* AuNi4Ho (F-43m): r2SCAN closest Ni–Ni contact distance 2.42 angstrom, nearest-neighbour Ho–Ni distance 2.86 angstrom, nearest-neighbour Ni–Au distance 2.86 angstrom
* Ni3Zr2Ge (P63/mmc): r2SCAN nearest-neighbour Ni–Ge distance 2.46 angstrom, nearest-neighbour Zr–Ni distance 2.78 angstrom
* Tl4AcNp3O12 (Im-3m): r2SCAN nearest-neighbour Np–O distance 1.95 angstrom, nearest-neighbour Ac–O distance 2.44 angstrom, nearest-neighbour Tl–O distance 3.11 angstrom
* Mn6NdGe6 (P6/mmm): r2SCAN closest Ge–Ge contact distance 2.50 angstrom, nearest-neighbour Mn–Ge distance 2.52 angstrom, nearest-neighbour Nd–Ge distance 2.85 angstrom
* Ir5CoCr2 (Amm2): r2SCAN nearest-neighbour Co–Ir distance 2.63 angstrom, nearest-neighbour Cr–Ir distance 2.63 angstrom, closest Ir–Ir contact distance 2.64 angstrom
* AuCsPSe2S (C2/m): r2SCAN+rVV10 nearest-neighbour P–S distance 1.98 angstrom, nearest-neighbour P–Se distance 2.24 angstrom, nearest-neighbour Au–Se distance 2.41 angstrom, nearest-neighbour Cs–S distance 3.56 angstrom
* PuFr2O5 (P4/mmm): r2SCAN+rVV10 nearest-neighbour Pu–O distance 1.87 angstrom, nearest-neighbour Fr–O distance 3.26 angstrom
* Fe5Sb4 (Imm2): r2SCAN closest Fe–Fe contact distance 2.46 angstrom, nearest-neighbour Fe–Sb distance 2.55 angstrom
* Nb2NpBa3O9 (P-3m1): r2SCAN nearest-neighbour Nb–O distance 2.04 angstrom, nearest-neighbour Np–O distance 2.22 angstrom, nearest-neighbour Ba–O distance 2.94 angstrom
* VNpCsBr6 (P312): r2SCAN+U nearest-neighbour V–Br distance 2.68 angstrom, nearest-neighbour Np–Br distance 2.91 angstrom, nearest-neighbour Cs–Br distance 3.64 angstrom
* Au12PtMg6 (R-3): r2SCAN nearest-neighbour Pt–Au distance 2.76 angstrom, nearest-neighbour Mg–Au distance 2.77 angstrom
* SrSeF (Immm): r2SCAN closest Se–Se contact distance 2.36 angstrom, nearest-neighbour Sr–F distance 2.46 angstrom